{"formula": "CaAu2ZrS4", "sg": "Pc", "xc": "HSE", "calculated direct band gap [eV]": 2.141}
{"formula": "CrHfCN", "sg": "Cm", "xc": "WC", "magnetic moment per atom [μ_B/atom]": 0.00}